Computed values

[HISS] zinc-blende GaAs (F-43m), Se on As's site next to a vacancy of As, net spin 0 μB at charge 0 and 1 μB at charge -1 (remark: one charge is never the lowest (negative U); the same atoms are lower as another defect; it has rearranged away from the named sites): ΔQ (0/-1) = 18.40 amu^½ Å, peak atomic displacement for the 0/-1 charge-state pair = 1.89 Å